First-principles data

An O atom (neighbours Zn at 1.82 Å (which has 3 O), In at 2.10 Å (5 O), In at 2.23 Å (5 O); 3.91 Å from the defect) at an O vacancy (charge 0; the missing O was bonded to 3 In and 1 Ga; nearest metals In at 2.0 Å, Ga at 2.0 Å, In at 2.2 Å, In at 2.5 Å and Zn at 3.5 Å) in amorphous InGaZnO4 of low density (4.75 g/cm³) (1 eV broadening, energy scale calibrated to ZnO's measured peak) was studied in LAK with a full core hole on r²SCAN geometries (remark: not checked against measurements; a learned potential made the glass), where its O K-edge absorption intensity at the top of peak 1 of 5 (as a cross section) equals 0.73 Mb, its O K-edge absorption cross section at the 2nd of 5 peaks equals 0.65 Mb, its O K-edge XANES intensity at the top of peak 3 of 5 (as a cross section) equals 0.60 Mb, its cross section at the 4th of 5 maxima in the O K-edge XANES equals 0.43 Mb and its cross section at the 5th of 5 maxima in the O K-edge XANES equals 0.47 Mb.